ωB97M-V//r²SCAN+rVV10 predicts that the reaction Hf(NMe2)* + F* + HNMe2(g) → Hf(NMe2)2* + HF(g) at a top Hf atom (originally bonded to 5 F and 1 O) on amorphous HfO₂ surface with an F coverage of 6.7 nm⁻² (cell area 1.19 nm²) (remark: not checked against measurements; one patch of a glass that a learned potential made; the surface is metastable, as it has a lower form) has a reaction energy of ligand uptake of 0.77 eV.
r²SCAN+rVV10 gives the etch step (*O)SiCl3 + HF(g) → *OH + SiCl3F(g) (HF breaking the last Si-O back bond; once the site has reacted with 2 HCl) on a-SiO₂ with 4.1 surface OH sites per nm² (cleavage of the 1.61 Å bond of the Si initially coordinated by O at 1.61 Å and Cl at 2.01, 2.03 and 2.04 Å, cell area 1.45 nm²) (remark: not checked against measurements; one patch of a glass that a learned potential made; one site of one small amorphous model; the surface is metastable, as it has a lower form) an adsorption energy E_ads before reaction (negative = exothermic) of -0.64 eV, a ΔE_rxn with reactants and products at infinite separation of -0.10 eV, a ΔE_rxn (separated reactants → separated products, best site found) of -0.29 eV and a ΔE (separated reactants → adsorbed products) of -0.43 eV.
r²SCAN ΔSCF gives an In atom (neighbours O at 2.05, 2.09, 2.13, 2.19 and 2.25 Å; nearest metal Ga at 3.07 Å) in non-crystalline In–Ga–Zn oxide with [In]:[Ga]:[Zn] = 1:3:6 (no defects, quench #2) (remark: not checked against measurements; a learned potential made the glass) a XPS chemical shift ΔEb of the In 3d level relative to its mean in the defect-free film of 0.26 eV.
LAK on r²SCAN geometries gives an O atom (bonded to 2 In and 2 Zn at 1.97 to 2.21 Å) in low-density amorphous InGaZnO₄ (5.53 g/cm³) (no defects, quench #3) (remark: such values missed their lab check; a learned potential made the glass) a ¹⁷O quadrupole coupling C_Q (eQV_zz/h) of -1.05 MHz.
PBEsol on r²SCAN geometries predicts that glide on (0001) with slip vector 1/3[1-100] in gallium(III) nitride (GaN) (space group P6₃mc) (slip between the narrowly spaced planes (glide set), 3% out-of-plane tension, p–V-type work against that constant normal stress counted) (remark: not checked against measurements) has an unstable stacking energy, atoms relaxed only perpendicular to the fault plane of 1647 mJ/m² and a generalized stacking fault energy (GSFE) at the end of the slip path, relaxed only normal to the fault plane of 36.8 mJ/m².
rev-vdW-DF2 gives Ru(cymene)(tmm) adsorbed on Ru(0001) precovered with 10.1 H per nm² (1.59 nm² cell, cymene: p-cymene, tmm: trimethylenemethane) (remark: the search may have missed a lower arrangement of the layer) a q_ads (Bader) of 0.04 e, a work function shift upon adsorption of -1.17 eV and a highest unscaled harmonic adsorbate frequency ω_max of 3125 cm-1.
a collision-limit estimate on ωB97M-V//PBE0-D3(BJ) gives the gas-phase reaction Ta(NtBu)(OH)3 → Ta(NtBu)(OH)2 + OH (remark: not checked against measurements) a log10 k∞ (s⁻¹), upper bound, 200 °C of -37.5, a log10 k∞ (s⁻¹), upper bound, 300 °C of -27.5 and a log10 k∞ (s⁻¹), upper bound, 400 °C of -20.6.
ωB97M-V/C-PCM//B3LYP-D4 gives the aqueous oxidation of the Si-Si bond of Si(OH)-Si across the dimer of a nine-atom cage cut from Si(100) and capped with H (a cluster model of silicon) by peracetic acid (3 further explicit waters, etchant at 1 mol/L, multistep oxidation) (remark: this method missed its lab check; in ωB97M-V/SMD it lies below a neighboring minimum, so is no barrier from that side) a ΔG‡(TS1) vs. separated reactants (Si–O formation + H transfer, 25 °C) of 87.6 kJ/mol.
PBEsol + a Boltzmann-Landauer line model gives a polycrystalline CsCl-type NiAl interconnect line with a 1 nm nonconducting liner (trench twice as deep as wide, 295 K, diffuse walls, grains as long as the conductor is wide) (remark: not checked against measurements; some of the line model's inputs missed their lab checks; the grain boundaries' resistance may not be converged; the grain boundaries' resistance may depend on the cell) a R/L (w_trench = 8 nm) of 2940 Ω/μm, a R/L (w_trench = 10 nm) of 1410 Ω/μm, a R/L (w_trench = 15 nm) of 409 Ω/μm, a R/L (w_trench = 20 nm) of 181 Ω/μm, a R/L (w_trench = 50 nm) of 17.0 Ω/μm and a R/L (w_trench = 12 nm) of 796 Ω/μm.
HSE06-D3(BJ)//r²SCAN+rVV10 predicts that the reaction GeH2* → Ge* + H2(g) (elimination from an adsorbed fragment; the group's H leaves with one of its own H atoms) bridging neighbouring atoms of two dimers in one row (Si and Si) on otherwise H-covered Si(001)-2×1 (2.36 nm² cell) (remark: not checked against measurements) has a barrier height of 1.70 eV and a reverse barrier from the adsorbed products of 1.03 eV.
RPBE//r²SCAN+rVV10 gives the removal of one surface atom as MoBr4(g) on Br/Mo(110) with 4.8 Br atoms nm⁻² adsorbed on the originally clean surface (cell area 0.84 nm²) (remark: not checked against measurements; an upper bound) a ΔE_rem (minimum over sites found, any ligands supplied by the surface) of 7.74 eV.
CCSD(T)//ωB97X-D3(BJ) gives the electron-induced loss of a singly charged hydrogen cation from gas-phase Co(O)H leaving neutral CoO and 2 free electrons (remark: not checked against measurements; some of this molecule's thresholds have a large triples correction) a thermodynamic energy threshold E_thr at 0 K of 16.09 eV.
HSE predicts that a near-interface O vacancy with added SH, for a-HfO₂ on a-In₂O₃ (at a depth of 0.6 Å in amorphous In₂O₃ from interface 1) (remark: one site in one model; the passivant doesn't stay bonded at the defect; this method missed its lab check) has an isotropic S-33 hyperfine coupling constant of the atom with the largest spin density, charge state +2 of 29.6 MHz.
RPBE on r²SCAN geometries gives Si migration by the vacancy mechanism in RuAl (space group Pm-3m) (on Al's site, paired with a vacancy of Al) (remark: not checked against measurements; a structure wasn't relaxed in its final electronic state; the vacancy wasn't relaxed in its final electronic state) a solute–vacancy binding enthalpy at 0 K (positive when the pair is bound) of 0.02 eV.
scalar-relativistic LDA gives an isolated neutral H–F atom pair (pair energy minus the sum of the isolated-atom energies, lowest state found) (remark: not checked against measurements) a two-body interaction energy at 0.25 Å separation of 149.6 eV, a two-body interaction energy at 0.3 Å separation of 94.52 eV, a two-body interaction energy at 0.35 Å separation of 59.76 eV, a two-body interaction energy at 0.4 Å separation of 37.20 eV, a two-body interaction energy at 0.45 Å separation of 22.26 eV and a two-body interaction energy at 0.5 Å separation of 12.25 eV.
LAK on r²SCAN geometries predicts that a Zn atom (bonded to 4 O; 3.38 Å from the defect) at an O vacancy holding one H (charge -1; as H on metal; the missing O was bonded to 3 In and 1 Ga; nearest metals Ga at 1.6 Å, In at 2.2 Å, In at 2.4 Å, In at 2.5 Å and Ga at 3.4 Å) in non-crystalline In–Ga–Zn oxide with [In]:[Ga]:[Zn] = 2:1:2 (remark: such values missed their lab check; a learned potential made the glass; the structure isn't a minimum in HSE06; it may ionize in a larger cell; metals trap two of the electrons, and in HSE06 such forms are almost never as stable as charge +1; the sign means little, as η is near 1) has a ⁶⁷Zn quadrupole coupling C_Q (eQV_zz/h) of -18.6 MHz.
transition-state theory on rev-vdW-DF2//r²SCAN+rVV10 predicts that the reaction [C2H5O]* + MoOCl4 → Cl* + [C2H5O]MoOCl3 at a full inhibitor layer of ethanol (bound by EtOH + OH* → C2H5O* + H2O; 5.4 per nm²), less one molecule per cell, on amorphous Al₂O₃ film surface with an areal OH density of 7.2/nm² (cell footprint 1.11 nm², gas pressure set to 10 Pa) (remark: not checked against measurements; an unconfirmed saddle; in the adsorbed product the ligand only bridges to the surface; one patch of a glass that a learned potential made; the slab has a lower form; with estimated vibrations) has a log10 of the site-normalised net rate (s⁻¹) at 250 °C, parallel reactions not considered of 0.6, a log10 of the site-normalised net rate (s⁻¹) at 400 °C, parallel reactions not considered of 0.5 and a log10 of the site-normalised net rate (s⁻¹) at 550 °C, parallel reactions not considered of 0.3.
rev-vdW-DF2 predicts that the reaction W((CH3)3CN)2(N(CH3)2)* → W((CH3)3CN)2* + N(CH3)2* on W(110) (remark: this method puts whole depositions too far uphill) has a reaction energy with each species adsorbed separately of -0.44 eV.
BEEF-vdW on rev-vdW-DF2 geometries predicts that an ordered monolayer of the phosphonic acid C2H7O3P (R-PO(OH)2 → RPO3H* + ½ H2, R = ethyl) on bare Cu(100) (3.94 molecules per nm², 1 per cell) (remark: this kind of calculation missed its lab check; such changes were mostly too negative) has a work function difference (coated minus uncoated) of -1.12 eV.
PBEsol ΔSCF on r²SCAN+rVV10 geometries predicts that a Si atom (bonded to 2 H and 2 I, and to N of the surface) of intact adsorbed SiH2I2 on β-Si₃N₄(0001) surface with 6.0 NH₂ and 6.0 NH groups per nm² (θ = 0.67 nm⁻²) (remark: its lab check passed, but had no case like this) has a binding energy Eb of the silicon 2p3/2 level with respect to the vacuum level of the surface without adsorbates (calibrated to one measured line) of 105.11 eV and a Si 2p3/2 core-level shift with respect to the substrate line of 0.56 eV.
r²SCAN gives a Ga atom (neighbours O at 1.84, 1.85, 1.89 and 1.95 Å; nearest metal Zn at 3.09 Å; 2.03 Å from the defect) at an O vacancy (charge +1; the missing O was bonded to 3 Ga; nearest metals Ga at 1.8 Å, Ga at 2.0 Å, Ga at 2.2 Å, Ga at 3.1 Å and Zn at 3.1 Å) in non-crystalline In–Ga–Zn oxide with [In]:[Ga]:[Zn] = 1:4:1 (remark: a learned potential made the glass; it may ionize in a larger cell; this form is never the stable one in HSE06) a local s spin magnetization inside the PAW sphere of 0.008 electrons, a p component of the local spin magnetization in the PAW sphere of 0.004 electrons and a d spin density integrated over the atom's PAW sphere of 0.002 electrons.
GGA-PBEsol predicts that substitutional Zn on the Pt site at the 1/2⟨110⟩ 60° dislocation in platinum (Pt) (space group Fm-3m) (Burgers vector b = 1/2⟨110⟩, ξ = ⟨110⟩, glide on (111), linear defect density of 1 per 8.3 Å) has a bulk value of the shortest Zn bond length of 2.73 angstrom and a Löwdin atomic charge on Zn (bulk) of 1.01 e.